Computed values

calcium magnesium metasilicate diopside, P replacing Si (P_Si) | r²SCAN with HSE06 band edges (remark: further charges may be stable) | transition level above valence band (+1/-1) 5.01 eV | transition level below conduction band (+1/-1) 2.00 eV
monoclinic vanadium ditelluride (4 0 -1), top layer Te, then Te, V, Te and V | r²SCAN+rVV10 | tensile surface stress averaged over directions 0.2 N/m
collinsite (Ca₂Mg(PO₄)₂·2H₂O), Li replacing Ca (Li_Ca) | r²SCAN with HSE06 band edges (remark: further charges may be stable) | transition level above valence band (0/-1) 1.82 eV | transition level below conduction band (0/-1) 5.65 eV
Gd2NCl3 [Pbcn], (010) surface, ending in 0.5 Cl (out of NCl) over Gd, Cl, NCl0.5 (out of NCl) and Cl, from the bulk band edges | HSE06 | ionization potential 6.8 eV
La₃Ir₀.₆₂₅Ta₀.₃₇₅O₇ [Cmcm, #63], disordered solid solution | r2SCAN | volume 15 Å³ per atom
zinc-blende GaAs [F-43m], N on As's site next to a vacancy of As | HSE06 (remark: N_As–v_As can rearrange into a lower defect) | transition level above valence band (+3/+1) 0.08 eV | transition level below conduction band (+3/+1) 1.27 eV | transition level above valence band (+1/-1) 0.76 eV | transition level below conduction band (+1/-1) 0.59 eV
CdSn2As2 [R-3m] | r²SCAN+rVV10 | states at Fermi level with spin-orbit coupling 0.26 per eV per atom
InS₂Sc [R-3m, #166], Ni replacing Sc (Ni_Sc) | r²SCAN with HSE06 band edges (remark: further charges may be stable) | transition level above valence band (-1/-3) 0.34 eV | transition level below conduction band (-1/-3) 0.49 eV
alpha-quartz SiO2 [P3221], C on Si's site next to Mg on Si's site | HSE06 (remark: C_Si–Mg_Si can rearrange into a lower defect; some electrons of C_Si(-2) may be the host's own; the host may rearrange around C_Si(-2)) | binding energy (positive if they attract) (Fermi level at the conduction band's bottom) 0.56 eV
Li4TaNb3O12 [R3], neutral Nb vacancy, site 3a at 0 0 0.86, Nb-rich | r2SCAN | unrelaxed formation energy 19.65 eV | change of net moment 1 μB
Ti₀.₈₇₅Zr₀.₁₂₅O₂ [Pbca, #61], disordered solid solution | r2SCAN | mixing energy 10.8 meV/atom | interaction parameter 0.297 eV per shared site | density 4.27 g/cm³ | volume above Vegard's law 0.1 %
CrRu6Al5 [Cmmm], (010) surface, ending in Ru2Al2 over CrRu2Al | r2SCAN | work function 4.7 eV
Mn₃S₈Ta₂ (1 0 0) [Pbam, #55], top layer S, then Mn, S, S, Ta and S | r2SCAN | tensile surface stress averaged over directions 0.0 N/m
beta-gallia [C2/m, #12], Si–Sn complex (Si_Ga–Sn_Ga) | HSE06 (remark: at or just beyond a band edge in HSE06) | transition level above valence band (+2/0) 4.54 eV | transition level below conduction band (+2/0) -0.36 eV
As₄Ga₄HgSe [R3m, #160], Mn replacing Ga (Mn_Ga), crystallographic site 3a located at 0, 0, 0.8 | r²SCAN+rVV10 with HSE06 band edges | unpaired electrons (charge 0) 4 | unpaired electrons (charge -1) 5
Ge8Se7S [P-1], Se vacancy, site 2i at 0.39 0.41 0.65, in the growth that favours it most | r²SCAN+rVV10 with HSE06 band edges (remark: further charges may be stable) | formation energy with Fermi level in mid gap 1.88 eV
AgGaTe₃Zn [Cm, #8], Zn-on-Ga antisite defect (Zn_Ga), growth conditions most conducive to defect formation | r²SCAN+rVV10 with HSE06 band edges | formation energy with Fermi level at valence band top (charge 0) 0.31 eV | formation energy with Fermi level at valence band top (charge -1) 0.34 eV
Sb₄Sn₃Zn [R3m, #160] | r²SCAN+rVV10 | layer step in vacuum level 0.75 eV | layer thickness between outermost nuclei 12.88 Å | layer strain when freed 0.0 % | layer spacing in the crystal 16.88 Å | shortest contact between layers 4.01 Å
gallium(III) nitride, C–F complex (C_N–Fᵢ) | HSE06 (remark: C_N–F_i can rearrange into a lower defect) | metastable transition level above valence band (0/-1) 2.52 eV | metastable transition level below conduction band (0/-1) 0.67 eV | metastable transition level above valence band (-1/-2) 1.41 eV | metastable transition level below conduction band (-1/-2) 1.79 eV
Sc2Te2.688Se0.312 [Fddd], random alloy | r²SCAN+rVV10 | mean nearest neighbour distances (Sc–Te) 2.91 Å | mean nearest neighbour distances (Sc–Se) 2.74 Å
gadolinium pyrosilicate (0 0 1) [P2₁/c, #14], top layer O, then O and GdO₂ | r2SCAN | filled surface states above valence top 0.26 eV | empty surface states below conduction bottom 0.21 eV | tensile surface stress averaged over directions 0.5 N/m
AsLaS (0 0 1) [Pnma, #62], top layer LaS, then As | r2SCAN | outer atoms move out from slab middle (S) -0.04 Å | outer atoms move out from slab middle (La) -0.20 Å
AsBeCsO₄ (1 0 0) [Pna2₁, #33], top layer a half layer of Cs₂O₂, then BeAs, 2 O, O, O, 2 O, BeAs and Cs₂O₂ | r2SCAN | surface energy 0.4 J/m²
Ba₆Hf₅S₁₆ (0 0 1) [I4/mmm, #139], top layer S, then Ba | r²SCAN+rVV10 | theoretical gap at face 0.72 eV
AgBiCa [P6₃mc, #186], missing Ag atom (V_Ag) | r²SCAN+rVV10 with HSE06 band edges (remark: Its formation energy is below zero at every Fermi level, so either the crystal takes up this defect in bulk, or a competing phase that would limit it isn't listed) | transition level above valence band (0/-1) 0.00 eV | transition level below conduction band (0/-1) 0.12 eV
MnP-type WP [Pnma], (100) surface, ending in P over W | r2SCAN | surface energy 2.4 J/m²
AgAs₂F₁₂ (1 0 0) [P-1, #2], top layer F, then 2 F, from the bulk band edges | r²SCAN+rVV10 | electron affinity 9.0 eV
MgSb₄Te₇ (0001) [P-3m1, #164], top layer Te, then Sb, Te and Mg, from the bulk band edges | r²SCAN+rVV10 | electron affinity 4.2 eV
4H-silicon carbide, C–N complex (C_Si–Nᵢ) | HSE06 (remark: C_Si–N_i(+1) can rearrange into a lower defect; the host may rearrange around C_Si–N_i(+1); C_Si–N_i can rearrange into a lower defect; another spin is within 0.1 eV) | net spin moment (charge +1) 0 μB
MgSc₂Ti (1 0 1) [P4/mmm, #123], top layer Sc, then Mg | r2SCAN | work function 3.4 eV
CaSb₄V₃ (0 1 1) [Fmmm, #69], top layer Sb, then Sb and V | r2SCAN | surface energy 0.9 J/m²
AuCaSb (0001) [P6₃mc, #186], top layer Ca, then Sb | r2SCAN | work function 3.1 eV